{"compound": "Ti4Cr3Mn5 intermetallic", "space_group": "Amm2, No. 38", "system": "(011) facet, terminated by Ti2Mn over 2 Mn", "method": "r2SCAN", "workfunction [eV]": 4.02}
{"compound": "Nb2O3", "space_group": "C2/c", "system": "(001) surface, ending in Nb over 3 O", "method": "r2SCAN", "workfunction [eV]": 3.98}